Simulation summary

* La4As2SeS (Imma): r2SCAN+rVV10 imaginary dielectric function ε2 (interband only) at 0.5 eV 2.3, imaginary dielectric function ε2 (interband only) at 0.75 eV 0.75, imaginary dielectric function ε2 (interband only) at 1 eV 0.34, imaginary dielectric function ε2 (interband only) at 1.25 eV 0.23, imaginary dielectric function ε2 (interband only) at 1.5 eV 0.24, imaginary dielectric function ε2 (interband only) at 2 eV 1.1
* VZn15 (P-6m2): r²SCAN volume 14 A^3/atom
* Sr3Cu4Au2 (C2/m): r²SCAN optical absorption per unit volume of a small spherical particle in water between 400 and 700 nm 24 μm²/μm³, optical absorption per unit volume of a small spherical particle in water between 700 and 1350 nm 11 μm²/μm³
* CaY2ZrO6 (R3): r2SCAN with spin–orbit coupling r2SCAN+SOC band gap 5.18 eV
* SrPt3Rh4O12 (Im-3): r²SCAN L* value 66, a* value -9, CIELAB yellow-blue coordinate b* -1, chroma C* 9
* Sr2Pt2Si (C2/c): r²SCAN optical absorption per unit volume of a small spherical particle in water between 400 and 700 nm 22 μm²/μm³, optical absorption per unit volume of a small spherical particle in water between 700 and 1350 nm 4.5 μm²/μm³
* Fr2NaLuBr6 (Fm-3m): r2SCAN+rVV10 conduction-band effective mass 1.50 m₀
* Ba2NiCoN2 (Pmmm): r²SCAN Ba 5p electron count per atom (filled states) 6.0, centre of gravity of the occupied Ba 5p states with respect to the Fermi energy -13.12 eV, Ni 3d electron count per atom (filled states) 8.7, centre of gravity of the occupied Ni 3d states with respect to the Fermi energy -2.05 eV, Co 3d electron count per atom (filled states) 7.7, centre of gravity of the occupied Co 3d states with respect to the Fermi energy -1.92 eV
* Na3La2TiS6 (C2/m): r²SCAN volume 23 A^3/atom
* GdInPo2 (R-3m): HSE calculated Eg (direct) 0.15 eV
* C17H21NO (P-1): r2SCAN+rVV10 hole effective mass at 5 degrees from the crystallographic a direction 1.2 m₀, hole mass 8° off the (010) normal 9.5 m₀
* Ag2SnSe2 (R-3m): r²SCAN Vzz(Ag) 5.26 ×10²¹ V/m², Ag quadrupolar asymmetry parameter ηQ 0.00, Vzz(Sn) 2.55 ×10²¹ V/m², Sn quadrupolar asymmetry parameter ηQ 0.00, Vzz(Se) -0.49 ×10²¹ V/m², Se quadrupolar asymmetry parameter ηQ 0.00